Computed values

Crystal, Symmetry, Case, Method, Remark, Result
HgxMg1−xS (x = 0.636), No. 216, randomly substituted solid solution, r2SCAN+rVV10, -, mixing energy 6.6 meV atom⁻¹; alloy interaction parameter 0.057 eV per shared site; density ρ 5.74 g/cm3; V/V_Vegard − 1 -0.3 %
Na4Pt3TiO8 (sodium platinum titanium oxide), No. 12, "vacancy on the Pt sublattice (VPt), 4e (0.25, 0.25, 0)", r2SCAN with HSE06 band edges, further charges may be stable, charge-state transition level (-1/-2) referenced to the VBM 1.11 eV; charge-state transition level (-1/-2) under the CBM 1.05 eV
La2NiCuGe4 (lanthanum nickel copper germanide), No. 38, "(001) facet, outermost layer Cu, subsurface 2 Ge", r2SCAN, -, electron work function 4.54 eV
tetragonal Ag₅(PO₄)Se, P4/nmm, "samarium incorporated on the silver sublattice, crystallographic site 2c, frac. coords. [0.25, 0.25, 0.03]", HSE06, further charges may be stable; 4f levels left out, charge-state transition level (+2/+1) referenced to the VBM 1.26 eV; charge-state transition level (+2/+1) under the CBM 0.09 eV; charge-state transition level (+1/0) referenced to the VBM 1.33 eV; charge-state transition level (+1/0) under the CBM 0.02 eV